{"compound": "gas-phase dissociation GaMe2(CH2tBu) → GaMe2 + CH2tBu", "method": "B2GP-PLYP-D3(BJ)//ωB97X-D3(BJ)", "remark": "not checked against measurements", "0 K bond dissociation energy [eV]": 3.10}
{"compound": "gaseous Ir(C5Me5)(CO)", "system": "name: carbonyl(pentamethylcyclopentadienyl)iridium", "method": "ωB97M-V without VV10//ωB97X-D3(BJ)", "remark": "a ground state's spin is unsure", "dipole moment μ [D]": 4.09}
{"compound": "clean (2 × 1) Si(001) surface", "system": "band of the rock of SiH2 bonded to two Ge (one mode per cell) at the reacting site after the step SiH2(g) → SiH2* (at neighbouring atoms of two dimers in one row (bare Ge and bare Ge)), 2.4 nm² supercell", "method": "r²SCAN+rVV10", "remark": "not checked against measurements; this method's intensities are noisy on Si and Ge, and weak ones by twofold or more; the product may have lower forms", "integrated IR absorption intensity per cell, polarised along the surface normal [km/mol]": 0.8}
{"compound": "the first transition state in the aqueous cleavage of the Si-H bond of Si-H on the dimer of a nine-atom cage cut from Si(100) and capped with H (a cluster model of silicon) by water", "system": "3 further explicit waters, in pure water, associative path; at this point: Si-O forms and 2 H transfers", "method": "B3LYP-D4/C-PCM", "Si–H distance to the leaving group [Å]": 1.496, "modulus of the imaginary frequency ω_i [cm^-1]": 410, "interatomic distance r(Si-O) for the developing bond [Å]": 1.934, "entering group–reaction centre–leaving group angle [deg]": 88}
{"compound": "amorphous oxide with a metal composition of In:Ga:Zn = 4:1:1", "system": "In atom (neighbours O at 2.06, 2.14, 2.14, 2.25 and 2.27 Å; H at 1.95 Å; nearest metal In at 3.20 Å; 1.95 Å from the defect) at an O vacancy holding two H (charge 0; as two H on metals; the missing O was bonded to 3 In and 1 Zn; nearest metals In at 2.1 Å, In at 2.1 Å, In at 2.1 Å, In at 3.3 Å and In at 3.8 Å)", "method": "r2SCAN", "remark": "such values missed their lab check, which had only other elements; a learned potential made the glass; includes a lasting rearrangement of the glass", "¹¹⁵In NMR quadrupolar coupling parameter C_Q [MHz]": 75, "electric field gradient asymmetry parameter": 0.71}
{"compound": "gas-phase ion-pair dissociation e⁻ + Co(O)H2 → Co(O)H⁺ (rearranged) + H⁻ + e⁻", "method": "ωB97M-V//ωB97X-D3(BJ)", "remark": "not checked against measurements; unsure, as CCSD(T) disagrees; a species has a lower, rearranged form; the neutral has a lower form", "0 K thermochemical threshold energy [eV]": 7.00}
{"compound": "transition structure for gas-phase silyl-group transfer between IrCl(CO)3 and SiH4 to form Ir(SiH3)(CO)3 and HCl", "system": "reaction step 2 of 2 on the singlet potential energy surface", "method": "ωB97X-D3(BJ)", "H-Cl internuclear distance for the bond formed in going from reactants to products [Å]": 1.48, "H-Cl MBO (bond formed on reaction)": 0.58}
{"compound": "B2H6 on the unpassivated, Ti-terminated (111) surface of TiN", "system": "coverage 1.08 per nm², reacted: split into 2 × BH2 (on Ti) and 2 × H (on Ti), 4 B-H bonds opened", "method": "rev-vdW-DF2", "remark": "may include a change of the slab's magnetic state", "shortest bond from adsorbate B to surface Ti [Å]": 2.10}
{"compound": "gaseous SnF4(C2H4)", "system": "name: (ethylene)tetrafluorotin", "method": "ωB97M-V without VV10//ωB97X-D3(BJ)", "dipole moment μ [D]": 4.23}
{"compound": "SiO2 on Si3N4 (model 2)", "system": "N atom (bonded to 3 Si at 1.71 to 1.73 Å; 1.7 Å from the defect's centre; 6.2 Å into the amorphous Si3N4 from the interface) at a Si dangling bond (backed by three N) (charge -1; 5.4 Å into the amorphous Si3N4 from the interface) in a stack", "method": "r²SCAN ΔSCF on HSE06 geometries", "remark": "atoms' shifts narrowly missed their lab check; one small model of the interface; the defect has rebonded away from its first site; not converged with the cell's size", "E_B − ⟨E_B⟩ for N 1s (average taken inside the amorphous Si3N4 without the defect) [eV]": -0.61}
{"compound": "perovskite SrTiO3 with 2 In substituting for Ti and 1 O vacancy per 8 formula units", "system": "zero-stress geometry in P1, lowest-energy atomic arrangement found, axes chosen so that a_pc ≤ b_pc ≤ c_pc", "method": "LDA", "remark": "not checked against measurements; the cell is polar, so this may be a frozen ferroelectric's response; omits the quantum motion that keeps real SrTiO3 non-polar; includes local shifts around the defects", "ionic polarization calculated from formal charges [μC/cm²]": 9.9}
{"compound": "Si27C18O45H54 model of porous organosilicate glass (SiCOH) with two methyls for every three silicon atoms", "system": "reaction Si-O + HBr → Si-Br + H-O of one molecule with one Si-O bond, attack at Si bearing 3 O and 1 C, leaving O attached to 2 Si with a bond angle of 151°, at one 1.63 Å bond selected for a low-energy product", "method": "r²SCAN+rVV10", "remark": "the glass is a bond-switching model", "ZPE correction to the energy of the reactant complex (relative to the isolated molecule and pristine glass) [eV]": 0.05, "zero-point energy correction to the reaction energy (relative to the free gas and the empty glass) [eV]": 0.13}
{"compound": "low-density non-crystalline InGaZnO4 (mass density 5.53 g/cm³)", "system": "O atom (bonded to 3 In and 1 Zn; to 3 In without the defect; 3.49 Å from the defect) at an O vacancy holding one H (charge -1; as H on metal; the missing O was bonded to 2 In and 1 Ga; nearest metals Ga at 2.0 Å, In at 2.6 Å, In at 2.9 Å, Ga at 2.9 Å and Zn at 3.3 Å)", "method": "r2SCAN", "remark": "not checked against measurements; a learned potential made the glass; metals trap two of the electrons, and in HSE06 such forms are almost never as stable as charge +1; without the cell's charged background, about 0.2 eV higher per unit of positive charge; with the core hole its sign may differ", "initial-state O 1s binding energy relative to the average for oxygen in the defect-free film [eV]": -0.45, "initial-state oxygen 1s core-electron binding energy minus that of the same atom without the defect [eV]": 0.32}
{"compound": "a-InZnO (In:Zn = 1:2)", "system": "Zn atom (bonded to 4 O; 3.57 Å from the defect) at an O vacancy holding one H (charge +1; as H on metal; the missing O was bonded to 3 In and 1 Zn; nearest metals Zn at 2.1 Å, In at 2.1 Å, In at 2.6 Å, In at 3.1 Å and In at 3.2 Å)", "method": "r2SCAN", "remark": "such values missed their lab check; a learned potential made the glass; the sign means little, as η is near 1", "QCC C_Q for Zn-67 [MHz]": -26.3, "electric field gradient asymmetry parameter": 0.92}
{"compound": "MoCp adsorbed on Si-terminated Mo3Si(110)", "method": "RPBE//rev-vdW-DF2", "remark": "the same calculation in rev-vdW-DF2 missed its lab check", "E_f [reference phases: Mo(s), CH4(g), H2(g)] [eV]": 5.47}
{"compound": "bare Co(0001) surface", "system": "reaction CoCp2 → C10H9Co* + H* (by C-H scission; CoCp2 = bis(cyclopentadienyl)cobalt) at a full inhibitor layer of aniline (bound by aniline → C6H6N* + ½ H2; 2.0 per nm²), less one molecule per cell,, surface cell area 1.47 nm², p = 10 Pa", "method": "transition-state theory on rev-vdW-DF2//r²SCAN+rVV10", "remark": "not checked against measurements; an unconfirmed saddle; assumes that the H is carried off; its electronic state is in doubt; with estimated vibrations", "log10 of the net rate per site in s⁻¹ at 150 °C, ignoring competing reactions": 4.3, "log10 of the net rate per site in s⁻¹ at 250 °C, ignoring competing reactions": 4.2, "log10 of the net rate per site in s⁻¹ at 350 °C, ignoring competing reactions": 4.2}
{"compound": "F loss from HfF(OH)2⁺ to give Hf(OH)2⁺ in the gas phase", "method": "ωB97M-V//ωB97X-D3(BJ)", "remark": "not checked against measurements", "dissociation energy at 0 K [eV]": 6.36}
{"compound": "extra Mo atom in PSG with P:Si = 1:8", "system": "charge state 0, ground-state site in each structural model, averaged over models", "method": "PBEsol on r²SCAN geometries", "remark": "not checked against measurements; the glass is a bond-switching model", "formation energy in the Mo-rich limit (bulk Mo reference) [eV]": 3.03, "solution energy with a gas-phase Mo atom as reference [eV]": -4.09}
{"compound": "the reaction BHCl2* → BCl2* + H* on Ru(0001)", "method": "rev-vdW-DF2", "remark": "this method missed its lab check", "forward activation barrier from the adsorbed reactant [eV]": 0.17, "transition-state energy referenced to the vapor-phase reactant [eV]": -1.98}
{"compound": "bond scission of adsorbed SiH3N(CH3)2 that gives N(CH3)2* and SiH3* on the Si-terminated (110) surface of Mo5Si3", "method": "rev-vdW-DF2", "remark": "this method missed its lab check; further bonds break past the saddle", "forward activation barrier from the adsorbed reactant [eV]": 0.52, "transition-state energy referenced to the vapor-phase reactant [eV]": -0.98}
{"compound": "one Pb atom on free-standing pristine monolayer GaS", "method": "r²SCAN+rVV10", "remark": "not checked against measurements; assumes that the spin changes freely", "through-sheet diffusion barrier from where the atom lands [eV]": 2.97}
{"compound": "H interstitial in amorphous In-Ga-O (In:Ga = 1:5)", "system": "OH species in charge state +1, O–Ga bond length 1.84 Å, O–In bond length 2.15 Å, nonbonded H···O 1.71 Å to the next O", "method": "r2SCAN", "remark": "a learned potential made the glass; this method's wavenumbers just missed their lab check", "calculated harmonic O-H stretch frequency [cm^-1]": 3287, "length of the O–H bond [Å]": 0.987, "net charge on H by Bader partitioning [e]": 0.61}
{"compound": "the reaction O2* → 2 O* on Al/Co-terminated CoAl(110)", "method": "rev-vdW-DF2", "remark": "this method missed its lab check; it probably has a faster way to split", "forward activation barrier from the adsorbed reactant [eV]": 0.03, "transition-state energy referenced to the vapor-phase reactant [eV]": -2.20}
{"compound": "the gas-phase dissociative electron attachment e⁻ + SiF2 → SiF + F⁻", "method": "r²SCAN-D4//ωB97X-D3(BJ)", "remark": "not checked against measurements", "0 K thermochemical threshold energy [eV]": 3.23}
{"compound": "the reaction Mo((CH3)3CN)2(N(CH3)2)2* → Mo(CH3C(CH2)(CH3)N)((CH3)3CN)(N(CH3)2)2* + H* on Mo(110) precovered with 11.4 Si per nm²", "system": "1.75 nm² cell", "method": "r²SCAN+rVV10//rev-vdW-DF2", "remark": "the same calculation in rev-vdW-DF2 missed its lab check on clean surfaces' barriers; the surface itself rearranges", "forward activation barrier from the adsorbed reactant [eV]": 1.47}
{"compound": "gaseous TeCl(OiPr)", "system": "name: chloro(isopropoxo)tellurium", "method": "r²SCAN-D4//ωB97X-D3(BJ)", "remark": "not checked against measurements", "IP_vert [eV]": 8.13, "E(neutral) − E(anion) with both at the neutral equilibrium geometry [eV]": 0.50, "EA_adiab [eV]": 2.07, "vertical detachment energy (VDE) of the anion [eV]": 3.08}
{"compound": "H3O⁺-mediated Si–N hydrolysis in the SiN_x cluster model Si(OH)3-NH2 in aqueous acid", "system": "explicit solvation by 3 further H2O, 1 mol dm⁻³ etchant, by an associative mechanism", "method": "r²SCAN-D4/SMD//B3LYP-D4", "remark": "this method missed its lab check; ωB97M-V's Si-N barriers are far below those from measured etch rates", "Gibbs energy of activation at 25 °C taken as the largest increase from the reactants or any preceding minimum [kJ mol⁻¹]": 23.7, "base-10 logarithm of the per-bond Eyring rate in s⁻¹ at 25 °C and an etchant concentration of 1 mol L⁻¹": 8.6}
{"compound": "MoN", "space_group": "Pnma, No. 62", "system": "vacancy-assisted Al migration, on the Mo site, paired with a V_Mo, axes b < c < a", "method": "r2SCAN", "remark": "a structure wasn't relaxed in its final electronic state", "q_Bader(Al) at the transition state [e]": 2.52, "local magnetic moment on Al in the transition state [μB]": 0.01, "defect relaxation volume in the saddle-point configuration [Å3]": -3.4, "minimum Al-N distance at the transition state [Å]": 1.97}
{"compound": "a-HfO2 (6.7 OH/nm²)", "system": "reaction O-H* + HfCp(NMe2)3 → O-Hf(C5H5)(NMe2)2* + HNMe2 (HfCp(NMe2)3 = (cyclopentadienyl)tris(dimethylamido)hafnium) at a full inhibitor layer of acetic acid (bound by AcOH + OH* → C2H3O2* + H2O; 6.7 per nm²), less one molecule per cell,, surface cell area 1.19 nm², p = 10 Pa", "method": "transition-state theory on ωB97M-V//r²SCAN+rVV10", "remark": "not checked against measurements; a surface atom is drawn up, over an unknown barrier; from a constrained structure, not a true saddle; one patch of a glass that a learned potential made; other bonds change too; the separated products may be too high; the top may be a constrained point on the way into the layer; with estimated vibrations", "log10 of the net rate per site in s⁻¹ at 150 °C, ignoring competing reactions": -27.7, "log10 of the net rate per site in s⁻¹ at 250 °C, ignoring competing reactions": -23.8, "log10 of the net rate per site in s⁻¹ at 350 °C, ignoring competing reactions": -21.1}
{"compound": "S_Co substitution at the CSL Σ5 (310)[001] symmetric tilt boundary in CaF2-structured CoSi2", "system": "substituted for the most compressed Co atom, one solute atom per 0.89 nm² of grain boundary", "method": "r2SCAN", "remark": "not checked against measurements; a lower, rearranged form isn't counted", "E_seg relative to a substitutional site in bulk CoSi2 (negative if bound) [eV]": 1.27}
{"compound": "amorphous oxide with a metal composition of In:Ga:Zn = 1:1:4", "system": "O vacancy holding two H (charge +1; as two H on metals; the missing O was bonded to 2 In and 2 Zn; nearest metals Zn at 2.0 Å, In at 2.0 Å, Zn at 2.2 Å, In at 2.9 Å and Ga at 3.0 Å)", "method": "LAK on r²SCAN geometries", "remark": "not checked against measurements; a learned potential made the glass; the structure isn't a minimum in HSE06; this form is never the stable one in HSE06", "RMS field spread σ_B of the whole In, Ga and H EPR hyperfine pattern about its center of gravity [mT]": 16.7, "rms width of the whole ESR spectrum from In, Ga and H hyperfine coupling with the dominant nucleus omitted [mT]": 10.7, "normalized participation ratio of the spin density (~160-atom cell)": 0.050}
{"compound": "a free-standing (110) film of 10 cation layers cut from rock salt (Fm-3m) MgO", "system": "2×2 cell, with 2 HF taken up on each face per 50 Å² cell", "method": "r²SCAN+rVV10", "remark": "not checked against measurements", "average bond length d_avg in cation layer 1 from the surface (mean of both sides of the slab) [Å]": 2.006, "average bond length d_avg in cation layer 2 from the surface (mean of both sides of the slab) [Å]": 2.072, "average bond length d_avg in cation layer 3 from the surface (mean of both sides of the slab) [Å]": 2.096, "average bond length d_avg in cation layer 4 from the surface (mean of both sides of the slab) [Å]": 2.092, "average bond length d_avg in cation layer 5 from the surface (mean of both sides of the slab) [Å]": 2.094}